Q: What does r2SCAN ΔSCF give for an In atom (neighbours O at 2.11, 2.12, 2.14, 2.17 and 2.18 Å; nearest metal Zn at 3.13 Å; 3.02 Å from the defect) at interstitial H (charge +1; as a hydroxyl; nearest metals In at 2.5 Å, In at 2.7 Å, In at 2.7 Å, In at 2.7 Å and Zn at 2.7 Å) in a-In–Ga–Zn–O with cation ratio In:Ga:Zn = 2:2:1 (remark: not checked against measurements; a learned potential made the glass; includes a lasting rearrangement of the glass; without the cell's charged background, about 0.2 eV higher per unit of positive charge)?
A: The core-level In 3d binding-energy shift (relative to its element's mean in the defect-free film) is 0.14 eV.

Q: What does HSE06 ΔSCF on r2SCAN geometries give for an In atom (neighbours O at 2.08, 2.09, 2.12, 2.17 and 2.22 Å; nearest metal Zn at 3.02 Å; 2.47 Å from the defect) at an O vacancy (charge +2; the missing O was bonded to 2 In and 2 Ga; nearest metals In at 2.2 Å, In at 2.5 Å, Ga at 2.5 Å, Ga at 2.6 Å and In at 3.0 Å) in amorphous In-Ga-Zn oxide (In:Ga:Zn = 2:1:1) (remark: not checked against measurements; a learned potential made the glass; includes a lasting rearrangement of the glass; without the cell's charged background, about 0.2 eV higher per unit of positive charge)?
A: The core-level In 3d binding-energy shift (relative to its element's mean in the defect-free film) is 0.13 eV.